Calculated properties

Be2Si (Fm-3m) | PW91 | density of states within about 0.2 eV of the Fermi energy: 0.136 states/eV per atom
K2ZrWO6 (P4/mmm, tetragonal) | r²SCAN | density of states within about 0.2 eV of the Fermi energy: 0.090 states/eV per atom
Ni2CuSn (F-43m) | r²SCAN+rVV10 | density of states within about 0.2 eV of the Fermi energy: 0.526 states/eV per atom | ⟨vF⟩: 6.496 10⁵ m/s
Ga3AlN3Sb (P3m1, trigonal), +3% biaxial strain in the (0001) plane, other dimensions held | LDA (remark: doubtful) | density of states within about 0.2 eV of the Fermi energy: 0.127 states/eV per atom
PtNi5Al2 (R-3m, rhombohedral) | GGA-PBEsol (remark: doubtful) | density of states within about 0.2 eV of the Fermi energy: 0.756 states/eV per atom
Si2SeCTe5 (P3m1, trigonal) | rev-vdW-DF2 (remark: doubtful) | density of states within about 0.2 eV of the Fermi energy: 0.156 states/eV per atom
RhCuAl4 (P4/mmm, tetragonal), at 2.5 GPa | r²SCAN | density of states within about 0.2 eV of the Fermi energy: 0.419 states/eV per atom
TiS2 (P-3m1), -1.5% biaxial strain in the (0001) plane | r²SCAN+rVV10 | density of states within about 0.2 eV of the Fermi energy: 0.133 states/eV per atom